First-principles data

compound, symmetry, functional, volume [A^3/atom]
CH3F, #14, rVV10, 8.8
BaCuTiH6, #216, PET-OMat-S (machine-learned potential), 12.7